Q: What does r²SCAN give for regular bond between two germanium atoms near the Ge(001)/GeO2 interface (1.1 Å into the Ge from interface 1, total charge 0, reaction: Ge-Ge + HCl → Ge-Cl + H-Ge) (remark: one path at one site in one model; may include a change elsewhere in the stack; an end point may not be fully relaxed; not checked against measurements)?
A: The energy of the initial state relative to the neutral site alone and HCl in the gas is 0.52 eV and the energy of the transition state relative to the neutral site alone and HCl in the gas is 2.35 eV.

Q: What does HSE give for a regular Si-O bond near the interface of monoclinic HfO2(001) on amorphous SiO2 (0.6 Å into the amorphous SiO2 from interface 1, total charge 0, reaction: Si-O + HCl → Si-Cl + H-O) (remark: one path at one site in one model; the bonds that change differ from those named; an end point may not be fully relaxed; not checked against measurements)?
A: The energy of the initial state relative to the neutral site alone and HCl in the gas is 0.15 eV, the energy of the transition state relative to the neutral site alone and HCl in the gas is 2.33 eV and the energy of the final state relative to the neutral site alone and HCl in the gas is 1.51 eV.